DFT results

- WBr5* + Si* → WBr4* + SiBr* on Si-terminated tetragonal WSi2(112): rev-vdW-DF2 (remark: further bonds break past the saddle) breaking W-Br bond distance at the TS 3.26 Å, Br-Si bond length in the transition state (forming bond) 2.42 Å, TS imaginary mode frequency with a frozen slab (absolute value) 90 cm-1, q_ads(TS), net Bader charge -1.10 e, ZPE correction to Ea,fwd 0.00 eV